Simulation summary

The (010) face of W3Ag (Immm, No. 71) (6.6 Å slab) was studied in GGA-PBEsol, where its work function equals 5.07 eV.
The (110) surface of Mn4FePtNi4 (P4/m) (4.7 Å film) was studied in PBEsol+SOC, where its work function equals 4.05 eV.
The (100) face of Sc5AsTe5 (C2/m, No. 12) (6.0 Å slab) was studied in HSE06 hybrid DFT, where its work function equals 3.99 eV.
V_Re^0 in a sheet of ZrReS4 (simulation box of 36 atoms) was studied in r²SCAN+SOC, where its work function equals 5.98 eV.
The (110) face of Sr2Ca2In2N (I4_1/amd, No. 141) (9.1 Å slab) was studied in HSE06 hybrid DFT, where its work function equals 2.52 eV.
A (110) film of IrIn2 (about 9 Å thick, with Sn for the outermost In) was studied in r2SCAN meta-GGA, where its work function equals 4.54 eV.
Within GGA-PBEsol, the (110) surface of Zr5Se4 (I4/m) (14.6 Å film) is found to have a work function of 3.51 eV.
The (110) surface of Hf2MoIn (P4/mmm) (7.2 Å film) was studied in MGGAC, where its work function equals 4.59 eV.